Computed values

Calculations on substitutional Pd on the In site in ordered In0.5Al0.5P [No. 115] with DD-RSH-CAM (remark: less sure for a partly filled d or f shell) yield a (+1/0) charge transition level above the VBM of 0.37 eV, a (+1/0) charge transition level below the CBM of 2.01 eV, a (0/−1) charge transition level above the VBM of 0.90 eV, a (0/−1) charge transition level below the CBM of 1.48 eV, a (−1/−2) charge transition level above the VBM of 1.59 eV and a (−1/−2) charge transition level below the CBM of 0.79 eV.
Calculations on B on As's site in zinc-blende AlAs [F-43m] (neutral, 2 unpaired electrons, 1e20 defects/cm³, 300 K, relaxation-time approximation) with r²SCAN + T-matrix and Boltzmann transport (remark: this method missed its lab check; leaves out scattering by the defect's spin or reorientation; rough, as its electronic state depends on the k-points; sensitive to a small gap between the defect's levels) yield a frequency below which phonons carry 50% of the heat of 2.5 THz and a cutoff phonon mean free path for 50% accumulation of κ_lat of 54 nm.
With r²SCAN ΔSCF on r²SCAN+rVV10 geometries, we obtain for a surface Si atom (bonded to 4 Ni and Si, and to N of the adsorbate; 0.2 Å above the adsorbate-free surface's top heavy atom) beside intact adsorbed HfCp(NMe2)3 on clean (010) face of orthorhombic NiSi (Pnma, shortest axis b) (at a coverage of 0.44/nm²) (remark: its lab check passed, but had no case like this; the thin slab distorts; the surface is metastable, as it has a lower form) a Si 2p3/2 core-level binding energy relative to E_F (calibrated against one experimental peak) of 100.01 eV, a XPS chemical shift of Si 2p3/2 from the substrate component of 0.44 eV, a ΔBE_initial(Si 2p3/2) vs. substrate peak of 0.37 eV and a final-state component of the Si 2p3/2 CLS (referenced to the substrate line) of 0.07 eV.
Calculations on an O vacancy near the o-Hf0.5Zr0.5O2(100)/a-SiO2 interface (5.9 Å from interface 1, on the orthorhombic Hf0.5Zr0.5O2 side) with TASK (remark: one site in one model; shallow levels aren't counted) yield a lowest-energy charge state with the Fermi level at the valence-band maximum of orthorhombic Hf0.5Zr0.5O2 of 2 e and a stable charge q for E_F at the CBM of orthorhombic Hf0.5Zr0.5O2 of -2 e.